Compound  Space group  Case  Functional  Result
Al  Fm-3m  substitutional-interstitial Cu-H pair (Cu on the Al site), 108-site supercell, pair separation 3.27 Å, 2 common host neighbors, H coordinated by 4 Al  r²SCAN  shortest H-Al distance 1.84 Å
Al$_{2}$Cu  I4/mcm  H$_{\mathrm{i}}$ migration, at the top of the highest barrier on the 3D diffusion pathway, 4 Al and 1 Cu neighboring H  r²SCAN  shortest H-Al distance 1.81 Å; shortest H-Cu distance 1.94 Å; distance of H from the nearest ideal Al site 1.63 Å; length of H's hop 1.88 Å